Calculated properties

CrAuSe4 [P2/m], Nb substituting for Cr, 1 in 4 / r2SCAN+rVV10 (remark: doubtful: it includes the strain energy of another functional's geometry) / ΔE_sub 0.28 eV
Pd6Zn2B, film, in (111) orientation,, thickness ≈ 9 Å, indices referred to the ordered cell / vdW-DF-cx (remark: doubtful) / D(E) averaged from about 0.2 eV below to about 0.2 eV above EF 0.239 states/eV per atom
Cs2InBiI6 [No. 148], point defect Pb_Bi, 1/4 substitution / PET-OMat-S (machine-learned potential) / ΔE_sub -0.48 eV
Sr3Cu2Ge3 [Cmcm] / DFT-PBEsol (remark: without LO-TO splitting) / ω_max(Γ) 237 1/cm